Mg4Fe9Cu2Cd3Al10 (space group Pmmm) was studied in r²SCAN+rVV10, where its shear elastic modulus equals 52 GPa and its Young's modulus (Y) equals 131 GPa.

Within r2SCAN, rhombohedral YRhHgZn3 (space group #160) is found to have a shear elastic modulus of 51 GPa and a Young's modulus (Y) of 132 GPa.